Calculated properties

HSE06 hybrid DFT run on Pd9TeY2 (space group P4/mmm), Sc-on-Y substitution (Sc_Y), site fraction 1/4 (remark: doubtful: it includes the strain energy of another functional's geometry) finished: substitution energy E_sub = 0.07 eV